Q: What does LDA give for monoclinic WMoS2Te2 [Cm] (remark: doubtful: it includes the strain energy of another functional's geometry)?
A: The formation energy is -0.58 eV/atom.

Q: What does PBEsol+D3 give for the (0001) surface of beta-Si3N4 [P63/m] (7.3 Å film)?
A: The calculated band gap is 1.76 eV.
In the lab, bulk Si3N4 (amorphous) shows a band gap of 5.0 eV (approximate value).

Q: What does r2SCAN give for the monoclinic YNbO4 (001) surface [P2/c] (10.5 Å thick layer)?
A: The electron affinity is 3.56 eV.

Task: estimate the LDA result for Se [P3121].
Answer: calculated band gap 0.34 eV
Experiment gives it a band gap of 1.84 eV (gray, helical chains).

Q: What does PBEsol give for the R8 Si (10-11) surface [R-3] (15.0-Å-thick slab passivated with hydrogen) (remark: doubtful: the gap is so narrow that the bands may be crossed or inverted)?
A: The calculated smallest direct gap is 0.510 eV.
As measured, bulk Si (Fd-3m) has a smallest direct gap of 3.4 eV (300 K).

Task: estimate the vdW-DF result for triclinic SnSiGeO6 [P1].
Answer: calculated band gap 2.46 eV

Task: estimate the TPSS result for hexagonal La2O3 (remark: doubtful: it includes the strain energy of another functional's geometry).
Answer: formation energy -3.46 eV/atom
Experimentally, it has a formation enthalpy of -1794 kJ/mol, or -3.719 eV/atom (A-type).

Q: What does PBE+D3(BJ) give for InGa5Se4S2 [Cm]?
A: The volume is 24.4 Å³/atom.